Al(N(CH$_{3}$)$_{2}$)Br on the Al-terminated Al$_{3}$Ta(110) surface was studied in rev-vdW-DF2, where its shortest bond from adsorbate Al to surface Ta equals 2.63 Å, its shortest bond from adsorbate Al to surface Al equals 2.76 Å, its shortest bond from adsorbate N to surface Al equals 2.04 Å, its Al-Br bond length within the adsorbate equals 2.33 Å, its Al-N bond length within the adsorbate equals 1.95 Å and its C-N bond length within the adsorbate equals 1.48 Å.